Simulation summary

GGA-PBEsol predicts that the (110) surface of Al<sub>2</sub>CuNiRu (space group I4mm) (slab thickness = 4.2 Å) has a surface formation energy of 2.15 J/m².

BLYP predicts that the (110) surface of Ba4TeI4 (space group C2/m) (9.2 Å film) (remark: doubtful: it includes the strain energy of another functional's geometry) has a surface formation energy of 0.20 J/m².

HSE06 hybrid DFT predicts that the (11-20) surface of ordered In<sub>0.2</sub>Ga<sub>0.8</sub>As<sub>0.6</sub>Sb<sub>0.4</sub> (space group R3m) (slab thickness = 6.3 Å) (remark: doubtful: it includes the strain energy of another functional's geometry) has a surface formation energy of 0.57 J/m².

GGA-PBEsol gives the (101) surface of Rb<sub>2</sub>TeBr<sub>4</sub>I<sub>2</sub> (space group I4/m) (slab thickness = 6.4 Å) a surface formation energy of 0.05 J/m².

GGA-PBEsol predicts that the (001) surface of CoRh<sub>4</sub>V<sub>4</sub> (space group I4/mmm) (slab thickness = 7.3 Å) has a surface formation energy of 2.98 J/m².

PET-MAD-S 1.6 (machine-learned potential) gives the (010) surface of B<sub>4</sub>NP<sub>2</sub>As (space group Cm) (slab thickness = 7.6 Å) a surface formation energy of 0.37 J/m².

HSE06 hybrid DFT gives the (100) surface of NiYP<sub>2</sub> (space group I-4m2) (slab thickness = 7.5 Å) (remark: doubtful: it includes the strain energy of another functional's geometry) a surface formation energy of 1.71 J/m².

DFT-LDA predicts that the (11-20) surface of CuCs<sub>5</sub>Sb<sub>2</sub> (space group R-3m) (slab thickness = 12.7 Å) (remark: doubtful: it includes the strain energy of another functional's geometry) has a surface formation energy of 0.33 J/m².

HSE06 hybrid DFT gives the (110) surface of Pd2ZnIn (space group Fm-3m) (11.1 Å film) (remark: doubtful: it includes the strain energy of another functional's geometry) a surface formation energy of 1.05 J/m².

r2SCAN meta-GGA gives the (010) surface of Cd<sub>2</sub>MgS<sub>3</sub> (space group Immm) (slab thickness = 10.7 Å) a surface formation energy of 0.42 J/m².

PET-OMAD-S (machine-learned potential) gives the (111) surface of Sr (space group Im-3m) (13.5 Å film) a surface formation energy of 0.38 J/m².

PET-OMat-S (machine-learned potential) predicts that the (100) surface of Al<sub>4</sub>Ni<sub>3</sub>Pt (space group I4/mmm) (slab thickness = 8.2 Å) has a surface formation energy of 1.39 J/m².

SevenNet-l3i5 (machine-learned potential) predicts that the (010) surface of ordered K<sub>0.6</sub>Na<sub>0.4</sub>I (space group Immm) (slab thickness = 6.8 Å) has a surface formation energy of 0.05 J/m².

MACE-MPA-0 (machine-learned potential) gives the (101) surface of SnV<sub>2</sub> (space group I4/mmm) (slab thickness = 12.1 Å) a surface formation energy of 1.66 J/m².

GGA-PBEsol predicts that the (11-20) surface of ordered In<sub>0.5</sub>Ga<sub>0.5</sub>P<sub>0.5</sub>Sb<sub>0.5</sub> (space group P3m1) (slab thickness = 6.3 Å) has a surface formation energy of 0.35 J/m².

HSEsol+SOC gives the (100) surface of BiSc<sub>5</sub> (space group Cmmm) (slab thickness = 4.5 Å) (remark: doubtful: it includes the strain energy of another functional's geometry) a surface formation energy of 1.11 J/m².